DFT results

Sc₄LiAg₃ in P4/mmm by PET-OMAD-S (machine-learned potential) => bulk modulus B0 66 GPa
La₃Ir₇Pd₂ in R3̄m by PET-OMat-S (machine-learned potential) => bulk modulus B0 173 GPa